DFT results

Li5AsO5 in C2/m was studied in r2SCAN, averaged at 300 K, where its mean hole mass equals 2.99 mₑ. Within r2SCAN, averaged at 300 K, scheelite calcium tungsten oxide is found to have a mean hole mass of 3.20 mₑ. Within r2SCAN, averaged at 300 K, InGaS2 in P63mc is found to have a mean hole mass of 0.62 mₑ. MoONCl in P21/m was studied in r2SCAN+D4, averaged at 300 K, where its mean hole mass equals 3.63 mₑ. Within a calculation of effective masses (r2SCAN on HSE06+D3's structure, without spin-orbit coupling), Y2CBr2 in R-3m is found to have a mean hole mass of 1.73 mₑ, a density-of-states mass of the electrons of 2.49 mₑ, an electron mass in the lightest direction of 0.38 mₑ, an electron mass in the heaviest direction of 16.99 mₑ, an electrons' distance to the next band at their edge of 3.33 eV and a density-of-states mass of the holes of 5.27 mₑ. Zn6SiO8 in I-42m was studied in a calculation of effective masses (r2SCAN on HSE06's structure, without spin-orbit coupling), where its mean hole mass equals 3.15 mₑ, its density-of-states mass of the electrons equals 0.30 mₑ, its electron mass in the lightest direction equals 0.30 mₑ, its electron mass in the heaviest direction equals 0.32 mₑ, its electrons' distance to the next band at their edge equals 3.02 eV and its density-of-states mass of the holes equals 7.02 mₑ. GeSb2Se4 in R-3m was studied in r2SCAN+rVV10, averaged at 300 K, where its mean hole mass equals 0.22 mₑ. NaTlS (sodium thallium sulfide) in P4/nmm was studied in r2SCAN+rVV10, averaged at 300 K, where its mean hole mass equals 1.01 mₑ. Within r2SCAN, averaged at 300 K, NaLiCdO2 (sodium lithium cadmium oxide) in I212121 is found to have a mean hole mass of 5.01 mₑ. Ba2Mn2OSe2F2 in I4/mmm was studied in r2SCAN, averaged at 300 K, where its mean hole mass equals 2.51 mₑ. Within r2SCAN+D4, averaged at 300 K, LuHgSeI in Cmcm is found to have a mean hole mass of 0.60 mₑ. CsYTe2 in R-3m was studied in r2SCAN+rVV10, averaged at 300 K, where its mean hole mass equals 0.62 mₑ. lead(II) bromide in Pnnm was studied in r2SCAN, averaged at 300 K, where its mean hole mass equals 1.03 mₑ. YSn2TaO6 (yttrium tin tantalum oxide) in Fm-3m was studied in r2SCAN, averaged at 300 K, where its mean hole mass equals 0.49 mₑ. Mg2Ga2O5 (magnesium gallium oxide) in P21 was studied in r2SCAN, averaged at 300 K, where its mean hole mass equals 11.02 mₑ. Ag4SeS in Amm2 was studied in a calculation of effective masses (r2SCAN on HSE06's structure, without spin-orbit coupling), where its mean hole mass equals 0.55 mₑ, its density-of-states mass of the electrons equals 0.59 mₑ, its electron mass in the lightest direction equals 0.32 mₑ, its electron mass in the heaviest direction equals 0.60 mₑ, its electrons' distance to the next band at their edge equals 0.61 eV and its density-of-states mass of the holes equals 0.74 mₑ. SiAsH in Cmc21 was studied in a calculation of effective masses (r2SCAN on HSE06+D3's structure, without spin-orbit coupling), where its mean hole mass equals 1.17 mₑ, its density-of-states mass of the electrons equals 0.74 mₑ, its electron mass in the lightest direction equals 0.15 mₑ, its electron mass in the heaviest direction equals 1.50 mₑ, its electrons' distance to the next band at their edge equals 1.00 eV and its density-of-states mass of the holes equals 2.47 mₑ. Within r2SCAN, averaged at 300 K, NbSe2Br2 in C2/m is found to have a mean hole mass of 2.04 mₑ. Within r2SCAN, averaged at 300 K, Cu2GaAlSe4 (copper gallium aluminum selenide) in I-4 is found to have a mean hole mass of 0.81 mₑ. Within r2SCAN, averaged at 300 K, Sr6Si2NH in R-3 is found to have a mean hole mass of 0.41 mₑ. Within r2SCAN+rVV10, averaged at 300 K, CuTeI in P21/c is found to have a mean hole mass of 1.32 mₑ. Bi2InSe4I in R3m was studied in r2SCAN+rVV10, averaged at 300 K, where its mean hole mass equals 1.94 mₑ. Within r2SCAN+rVV10, averaged at 300 K, LaInI4 in Amm2 is found to have a mean hole mass of 0.55 mₑ. thortveitite-type cadmium pyroarsenate in C2/m was studied in r2SCAN, averaged at 300 K, where its mean hole mass equals 1.67 mₑ.